Computed values

* BaSrCo4P8 (P4/mmm), at 12 GPa: DFT-PBEsol V/N 15 Å^3/atom
* dititanium carbide (P-3m1): DFT-r2SCAN V/N 13 Å^3/atom